Computed values

Formula, Case, Method, Remark, Result
interstitial H at the C54-TiSi2(311)/Si(111) interface, 1.3×10¹⁴ atoms/cm², r2SCAN, the contact is strongly strained; an idealized interface; this method failed its lab check, "energy of the interstitial configuration in the interior of silicon, measured from the primary interface site 1.42 eV; energy of an interstitial at the interface relative to the main interface site 0.00 eV; interstitial site energy in the bulk-like region of C54-TiSi2 with respect to the main interface site 0.26 eV"
NbGe2/Ga2AsSb(001), -, r2SCAN with HSE06 band edges, this method failed a lab check: a barrier's change between two contacts on one III–V crystal; this method failed a lab check: a barrier's change between two nitrides or other such compounds on Si or Ge, E_c − E_F at the interface 0.05 eV; E_F − E_v at the interface 0.37 eV
ZnSnAs2(110) [I-42d] deposited on InP(110) [F-43m], -, HSE06, not checked against measurements, valence-band edge of the film above that of the substrate 0.50 eV; conduction-band edge of the film above that of the substrate -0.22 eV
Zr/Si(110), -, r2SCAN, -, interface energy per unit area -1.91 J/m^2
CuInSe2(110) [I-42d] deposited on CuBr(110) [F-43m], -, r2SCAN+rVV10 with HSE06 band edges, not checked against measurements, valence-band edge of the film above that of the substrate 0.27 eV; conduction-band edge of the film above that of the substrate -1.18 eV
Fm-3m ThN(100) on Fm-3m ScSe(100), -, r2SCAN+rVV10, -, W_sep 1.08 J/m^2; minimum atom–atom distance between film and substrate 2.20 Å; work function difference (film minus the substrate) -0.52 eV
BN(110) [F-43m]/monolayer SnS2 stack, -, r2SCAN+rVV10, an idealized interface; this method failed its lab check, inverse interface capacitance (electronic and ionic response) 10.8 m²/F; relaxed-ion equivalent oxide thickness change ΔEOT 3.7 Å
HfO2(10-1) [P21/c]/AgBr(110) [Fm-3m] stack, -, r2SCAN+rVV10, -, W_sep 0.92 J/m^2; minimum atom–atom distance between film and substrate 2.08 Å; interface dipole -0.79 eV
"largely disordered Zn on an a-Al2O3 substrate, interfacial oxygen 7 nm⁻²", -, r2SCAN with HSE06 band edges, a learned potential made the glass; doubtful, E_F − E_v at the interface 3.848 eV
Pmmn Cu3Al(100) on R-3m CuAlO2(01-12), -, r2SCAN+rVV10, -, minimum atom–atom distance between film and substrate 1.89 Å; interface dipole 0.65 eV
CdSnP2(110) [I-42d] deposited on BeTe(110) [F-43m], -, HSE06, not checked against measurements, valence-band edge of the film above that of the substrate -0.19 eV; conduction-band edge of the film above that of the substrate -1.36 eV
YNiSb(100) [F-43m]/Ge(100) [Fd-3m] stack, -, r2SCAN+rVV10, -, W_sep 1.78 J/m^2; minimum atom–atom distance between film and substrate 2.23 Å; interface dipole -0.77 eV
crystalline Cu on amorphous HfO2 with 7 O/nm² between them, -, r2SCAN, a learned potential made the glass; this method failed its lab check, gate electrode EWF 5.760 eV
Fm-3m KCl(100) on I-42m Zr3GeO8(001), -, r2SCAN+rVV10, -, W_sep 0.30 J/m^2; minimum atom–atom distance between film and substrate 2.75 Å; interface dipole -1.34 eV
"aluminum contact on silicon, Al(001)/Si(001), with sulfur replacing silicon at the interface", 1.69×10¹⁴ atoms/cm², HSE06, the contact is strongly strained; a lone dopant may differ; an idealized interface; the same calculation in r2SCAN failed its lab check, "energy of the substitutional solute deep inside the Si region, relative to the primary interface site 2.75 eV; ΔE (substituting for Si in Si atomic layer 3, relative to the main interface site) 1.85 eV; ΔE vs. main interface site (Si site, atomic layer 1 of Si) 0.00 eV"
CsN3(101) [I4/mcm] deposited on ZnO(10-10) [P63mc], -, r2SCAN+rVV10 with HSE06 band edges, -, valence-band edge of the film above that of the substrate -0.90 eV; conduction-band edge of the film above that of the substrate 1.99 eV